vdW-DF2 gives a v_Cu× center in LiSr₂CuO₄ (P4/mmm, #123) (cell size N_atoms = 32) (remark: doubtful: the moment doesn't fit the electron count, so bands are partly filled on this k-mesh) a net spin moment of the cell of 2.778 μB and a largest spin moment on one atom of 0.381 μB.